Computed values

Cs3LaBi2 (Ibam) was studied in r2SCAN+rVV10, where its formation energy per atom equals -0.7 eV/atom. Cs4Rb2Np2O9 (Cmmm) was studied in DFT (r2SCAN), where its formation energy per atom equals -2.4 eV/atom. Within DFT (r2SCAN), ZrFe4P2H (P-4n2) is found to have a formation energy per atom of -0.5 eV/atom. PbI2 (P-3m1) was studied in DFT-PBE, where its formation energy per atom equals -0.7 eV/atom. Measurements on it find a formation enthalpy of -41.86 kcal/mol, or -0.6051 eV/atom (CdI2 type, 298 K). Within r2SCAN+U+rVV10, Ruddlesden-Popper Sr3Fe2O6 (I4/mmm) is found to have a formation energy per atom of -2.6 eV/atom. Measurements on it find a formation enthalpy of -684.6 kcal/mol (298 K). Within r2SCAN+U, CoFe2GeO6 (R3) is found to have a formation energy per atom of -1.7 eV/atom. SiNF (P213) was studied in DFT (r2SCAN), where its formation energy per atom equals -1.9 eV/atom. Within r2SCAN+U, Ni2TeO6 (P42/mnm) is found to have a formation energy per atom of -1.0 eV/atom. Within r2SCAN+U, K2CuFeO4 (R-3m) is found to have a formation energy per atom of -1.4 eV/atom. Hg2ThOF6 (Fd-3m) was studied in DFT (r2SCAN), where its formation energy per atom equals -2.7 eV/atom. Ti2N2ICl (Pmmn) was studied in DFT (r2SCAN), where its formation energy per atom equals -1.6 eV/atom. manganese(II) hexafluorotitanate (MnTiF6) (R-3) was studied in DFT-PBE, where its formation energy per atom equals -3.0 eV/atom. Within r2SCAN+U, Cu2CoCl4 (I-42m) is found to have a formation energy per atom of -0.8 eV/atom. ThTa4C5 (P63/mmc) (spin polarization neglected) was studied in DFT (r2SCAN), where its formation energy per atom equals -0.6 eV/atom. Within r2SCAN+rVV10, Rb3Li2I5 (Imm2) is found to have a formation energy per atom of -1.6 eV/atom. ZnBe2N2 (R-3m) was studied in DFT-PBEsol, where its formation energy per atom equals -0.7 eV/atom.